the aqueous cleavage of the Si-O bond of SiF2-O in the ring SiF2O(SiH2O)3 (a cluster model of SiO2) by HF (3 further explicit waters, etchant at 1 mol/L, associative path) was studied in ωB97M-V/SMD//B3LYP-D4 (remark: this method missed its lab check), where its relative Gibbs energy of intermediate 4 (adduct, 25 °C, separated reactants taken as zero) equals 25.0 kJ/mol, its G(TS4) − G(separated reactants) for Si-O cleavage at 25 °C equals 37.0 kJ/mol and its ΔG of the product complex vs. separated reactants (25 °C) equals 26.4 kJ/mol.

An In atom (bonded to 6 O; 2.59 Å from the defect) at interstitial H (charge +1; as a hydroxyl; nearest metals In at 2.6 Å, Zn at 2.6 Å, In at 2.7 Å, In at 2.9 Å and In at 3.0 Å) in a-InZnO (In:Zn = 1:1) was studied in r2SCAN (remark: not checked against measurements; a learned potential made the glass; includes a lasting rearrangement of the glass; without the cell's charged background, about 0.2 eV higher per unit of positive charge; with the core hole its sign may differ), where its initial-state In 1s core-level binding energy shift relative to the In average in the defect-free film equals -0.19 eV and its ΔE$_B$(In 1s, initial state) with respect to the same site in the defect-free cell equals 0.07 eV.

an adatom of Bi on free-standing monolayer 1T-PtS2 was studied in HSE06 (remark: such values missed their lab check), where its acceptor ionization energy (-1/0) equals 1.85 eV, its (-1/0) CTL below the CBM equals 0.84 eV and its CTL (0/-1) w.r.t. vacuum equals -5.17 eV.

Within transition-state theory on optB88-vdW//r2SCAN+rVV10, HfCl4 adsorbed on a full inhibitor layer of butylphosphonic acid (bound by BuPO3H2 + OH* → PC4H10O3* + H2O; 4.7 per nm²), less one molecule per cell, on amorphous Ta2O5 with 4.7 OH per nm² (1.27 nm² cell, gas at 10 Pa) (remark: not checked against measurements; one patch of a glass that a learned potential made; the reference layer relaxed to a lower form; the slab has a lower form; with estimated vibrations) is found to have a log10(θ) at adsorption-desorption equilibrium for the intact molecule, 250 °C, reactions ignored of 0.0.

Within r2SCAN+rVV10, adsorbed H$_2$S on an unsupported MoS$_2$ monolayer (coverage 0.72 per nm², intact) is found to have a minimum nonbonded S(ads)···S(surf) distance of 3.79 Å and a maximum change in S–H bond length upon adsorption of 0.001 Å.

A Cl atom (bonded to Si, and to Mg of the surface; one of 4 alike) of intact adsorbed SiCl4 on pristine MgO(100) (coverage 0.71 per nm²) was studied in r2SCAN ΔSCF on r2SCAN+rVV10 geometries (remark: not checked against measurements; a bond of the surface opens), where its E$_B$(Cl 2p3/2) − E$_B$(Cl 2p3/2, Cl bonded to Si in SiCl$_4$ gas) equals -2.84 eV, its initial-state part of BE(Cl 2p3/2) − BE(2p3/2 of Si-bonded Cl in SiCl$_4$ gas) equals -1.64 eV and its Cl 2p3/2 BE shift due to final-state effects, referenced to Cl bound to Si in SiCl$_4$ vapor equals -1.20 eV.

dissociative electron capture by gaseous Co(O)H to give CoO + H⁻ was studied in CCSD(T)//ωB97X-D3(BJ) (remark: not checked against measurements; some of this molecule's thresholds have a large triples correction), where its thermodynamic threshold energy at 0 K equals 1.77 eV.

The reaction Si-CH3 + H2O → Si-OH + CH4 of one molecule with one Si-CH3 bond in Si$_{30}$C$_{10}$O$_{55}$H$_{30}$ supercell representing OSG (SiCOH) with 1 terminal methyl per 3 Si (at one 1.83 Å bond picked as typical, with the attacked Si bonded to 3 O and 1 C, and the leaving C to 3 H and 1 Si at angles of 110°, 111° and 111° to the bond) was studied in r2SCAN on r2SCAN+rVV10 geometries (remark: the same calculation in r2SCAN+rVV10 missed its lab check on reaction energies; the glass is a bond-switching model), where its overall reaction energy from the separated molecule and glass to the reacted glass and gaseous by-product (negative if exothermic) equals -1.23 eV.

O_i defect in amorphous Ga-Zn oxide, cation ratio Ga:Zn = 2:1 (at a site where it rests at charge 0 as a peroxide ion, with O bonded to Ga at 1.92 Å, Zn at 1.96 Å, and O bonded to Ga at 1.87 Å, Fermi level at the conduction band minimum, against ½O2) was studied in r2SCAN (remark: a learned potential made the glass; not checked against measurements, and a related check on crystals missed; a single hole may be bound too weakly; one site in one model; a lower form of another sort isn't counted; the holes would rather be in the valence band), where its formation energy in charge state -1 equals -0.49 eV.

Within HSE06 on r2SCAN geometries, an O atom (bonded to 3 Ga and 1 Zn; 3.22 Å from the defect) at interstitial H (charge -1; as a hydroxyl; nearest metals Ga at 2.5 Å, Ga at 2.6 Å, Ga at 2.6 Å, Ga at 2.6 Å and In at 2.6 Å) in amorphous In-Ga-Zn-O (In:Ga:Zn = 1:2:1) (remark: such values missed their lab check; a learned potential made the glass; metals trap two of the electrons, and in HSE06 such forms are almost never as stable as charge +1) is found to have a NQCC C_Q for ¹⁷O of 2.65 MHz.

one fluorine atom introduced into the amorphous Mo$_2$C structure (mean over cells, without zero-point energy) was studied in PBEsol on rescaled r2SCAN geometries (remark: not checked against measurements; an unconverged hop may be higher; for H in metallic glasses such barriers are mostly above the measured ones; a learned potential made the glass), where its energy barrier to permeation per permeating atom measured from gas-phase F$_2$ equals 0.53 eV.

Within r2SCAN-D4//ωB97X-D3(BJ), the gas-phase dissociative electron attachment e⁻ + GaH2Ph → GaH2⁻ + Ph (remark: not checked against measurements) is found to have a thermodynamic threshold energy at 0 K of 2.35 eV.

the gas-phase reaction Zn(NEt2)2 → Zn(NEt2) + NEt2 was studied in r2SCAN-D4//PBE0-D3(BJ) (remark: not checked against measurements), where its enthalpy of bond dissociation at 298 K equals 281.3 kJ/mol.

A F-for-C substitution next to a P-for-C substitution in 4H-silicon carbide (4H polytype, charge 0, C1 symmetry, atom: the defect's F, with 1 Si as neighbours) was studied in r2SCAN (remark: the structure may be metastable in r2SCAN), where its Einstein wavenumber ν̃_E in the stiffest direction with the remaining atoms held fixed equals 720 cm⁻¹, its Einstein wavenumber along the intermediate principal axis (all other atoms fixed) equals 211 cm⁻¹ and its ν̃_E (softest axis, all other atoms fixed) equals 179 cm⁻¹.

dissociative ionization of gaseous PCl$_3$ into PCl$_2$ + Cl⁺ + 2 e⁻ by electron impact was studied in ωB97M-V//ωB97X-D3(BJ) (remark: not checked against measurements), where its thermodynamic threshold energy at 0 K equals 16.31 eV.

Within LAK on r2SCAN geometries, a Zn atom (bonded to 4 O; 3.89 Å from the defect) at an O vacancy holding one H (charge -1; as H on metal; the missing O was bonded to 4 Zn; nearest metals Zn at 1.1 Å, Zn at 1.6 Å, Zn at 2.2 Å, Zn at 3.2 Å and Zn at 3.3 Å) in amorphous In-Ga-Zn-O (In:Ga:Zn = 1:1:4) (remark: such values missed their lab check; a learned potential made the glass; metals trap two of the electrons, and in HSE06 such forms are almost never as stable as charge +1; includes a lasting rearrangement of the glass) is found to have a C_Q(⁶⁷Zn) of 35.1 MHz.

Within scalar-relativistic ωB97M-V, an isolated pair of neutral F and Rh atoms (lowest electronic state found, head-on collision, by centre-of-mass energy) (remark: not checked against measurements) is found to have an internuclear separation at closest approach for E = 1 eV of 1.435 Å, an internuclear separation at closest approach for E = 3 eV of 1.383 Å, an internuclear separation at closest approach for E = 10 eV of 1.264 Å, an internuclear separation at closest approach for E = 30 eV of 1.093 Å, an internuclear separation at closest approach for E = 100 eV of 0.864 Å and an internuclear separation at closest approach for E = 300 eV of 0.661 Å.

Within harmonic transition-state theory on RPBE//rev-vdW-DF2, the bond-breaking step that turns adsorbed CH$_3$C(CH)O into adsorbed CH$_3$CCH plus oxygen adatom on N/Ti-terminated TiN(100) is found to have a log10(k$_1$/s⁻¹), forward step, T = 200 °C of -0.9, a log10(k$_1$/s⁻¹), forward step, T = 300 °C of 1.7, a log10(k$_1$/s⁻¹), forward step, T = 400 °C of 3.6 and a log10 of the backward rate constant in site⁻¹ s⁻¹ at 300 °C and unit coverages of 10.6.

Within optB88-vdW//rev-vdW-DF2, the reaction Mo(CO)2* → Mo(CO)* + CO* on Mo(321) (remark: the same calculation in rev-vdW-DF2 missed its lab check; the saddle has no imaginary mode on a rigid slab) is found to have an E$_{TS}$ − E$_{IS}$, with the adsorbed reactant as initial state of 0.62 eV.

Within RPBE + defect scattering theory, a B-for-Si substitution in WSi$_2$ (tungsten disilicide) [I4/mmm] (remark: not checked against measurements; only the initial slope, as a whole at.% may add far less; may not be converged with the cell's size) is found to have a Δρ$_0$,avg/c in the dilute limit of 7.50 μΩ cm per at.%.

A F-for-N substitution next to a P-for-N substitution in α-gallium(III) nitride (charge 0) was studied in r2SCAN, where its atoms-in-molecules (AIM) charge of one gallium atom 4.2 Å from the defect's center equals 1.62 e, its average net Bader charge of 2 nitrogen atoms at a distance of 4.4 Å from the defect centre equals -1.61 e and its atoms-in-molecules (AIM) charge of one nitrogen atom 4.5 Å from the defect's center equals -1.59 e.

ZrH$_2$Cl⁻(g) → ZrH$_2$⁻(g) + Cl(g) was studied in ωB97M-V//ωB97X-D3(BJ) (remark: not checked against measurements; a ground state's spin is unsure), where its dissociation energy at 0 K equals 5.71 eV.

the gas-phase dissociative electron attachment e⁻ + AsH(OH) → As(OH)⁻ + H was studied in PBE0-D3(BJ)//ωB97X-D3(BJ) (remark: not checked against measurements), where its thermodynamic threshold energy at 0 K equals 2.00 eV.

Within r2SCAN, a Ru-for-Hf substitution in monoclinic hafnium dioxide [P2$_1$/c] (net spin 1 μB at charge -3 and 0 μB at charge -4, in a metastable form at charge -3) (remark: one charge is never the lowest (negative U); the carrier changes its orbital on the way; one vibration describes it poorly; such barriers missed their lab check, and real ones can be far lower) is found to have a classical barrier to electron trapping by the defect in charge state -3, from configuration-coordinate curves of 0.30 eV and a Marcus barrier for electron capture in charge state -3 of 0.11 eV.

Within r2SCAN, tetragonal (P42/nmc) Hf0.5Zr0.5O2 with Ca on 3.12% of the cation sites and compensating vacancies on 1.56% of the O sites (clamped to the polar phase's (111) plane at -2% biaxial strain, in its own lowest orientation, one quasi-random Zr16Hf15CaO63 cell) (remark: the same calculation in r2SCAN+rVV10 missed its lab check; the tetragonal cell is distorted, and is tetragonal only on average) is found to have an energy relative to the polar o-phase (Pca2_1) film of 15.5 meV per formula unit.

Interstitial F in InGaZnO4 [P2/m] (Ga and Zn ordered in rows, charge +2, spin 3/2, about Cs symmetry, nucleus: F with 1 Ga at 1.92 Å and 2 Zn at 1.99 to 2.00 Å, part of the defect, 4.45 Å from the atom with the most spin) was studied in r2SCAN on HSE06 geometries (remark: in a test radical the isotropic part was over 25% off the all-electron value), where its isotropic part of the fluorine-19 hyperfine coupling equals 6.62 MHz and its axial component b of the fluorine-19 hyperfine interaction (A∥ = a$_{iso}$ + 2b) equals -15.2 MHz.

2% biaxially compressed free-standing ML 2H-WSe$_2$ containing one Se_W defect was studied in rev-vdW-DF2 (remark: such values missed their lab check), where its (0/+1) CTL above the VBM equals -0.05 eV, its donor ionization energy (0/+1) equals 1.59 eV, its CTL (+1/0) w.r.t. vacuum equals -5.28 eV, its acceptor ionization energy (-1/0) equals 1.06 eV, its (-1/0) CTL below the CBM equals 0.48 eV and its CTL (0/-1) w.r.t. vacuum equals -4.17 eV.

The reaction Ta-N + HF → Ta-F + H-N of one molecule with one Ta-N bond in Ta$_3$N$_5$ glass (at one 2.11 Å bond picked for a low transition state, with the attacked Ta bonded to 7 N, and the leaving N to 3 Ta at angles of 91° and 138° to the bond) was studied in PBE0-D3(BJ) on r2SCAN+rVV10 geometries (remark: a learned potential made the glass; the molecule splits at another bond first; the attacked bond doesn't fully break), where its calculated HOMO–LUMO gap of the product cell at Γ equals 2.97 eV.

Within B2GP-PLYP-D3(BJ)//ωB97X-D3(BJ), electron-attachment-induced CO loss from gas-phase Ru(CO)$_5$ giving Ru(CO)$_4$⁻ (remark: not checked against measurements) is found to have a thermodynamic threshold energy at 0 K of -0.54 eV.

Within r2SCAN, a complex of one oxygen vacancy and 2 additional hydrogen atoms near the boundary between an amorphous Al$_2$O$_3$ film and bixbyite-phase In$_2$O$_3$(001) (0.1 Å into the amorphous Al2O3 from interface 1) (remark: one site in one model; a nearby site is lower; a lower state of another sort isn't counted; a lower structure may be missing; the passivant doesn't stay bonded at the defect; the defect moves or rebonds away from this site; includes a wider rearrangement of the stack; an unsure charge correction; not checked against measurements) is found to have a ΔE$_{rxn}$ of passivation at E$_F$ = (E$_c$ + E$_v$)/2 of bixbyite In$_2$O$_3$ (reference: H$_2$ molecules, negative = exothermic) of -3.40 eV.

O-precovered Ru(0001) (11.8 O per nm²) with adsorbed CO (1.02 nm² cell) was studied in r2SCAN+rVV10//rev-vdW-DF2 (remark: the same calculation in rev-vdW-DF2 missed its lab check on clean surfaces), where its adsorbate binding energy (negative = attractive) equals -1.82 eV and its ΔΔE_ads vs. clean surface (positive = weaker binding) equals 0.40 eV.

wurtzite AlN with Sr on 8.33% of the cation sites and Ti on 8.33% of the cation sites (stress-free, one quasi-random Al40Sr4Ti4N48 cell) was studied in LDA (remark: not checked against measurements), where its cell length a equals 3.174 Å and its c-axis lattice constant equals 5.020 Å.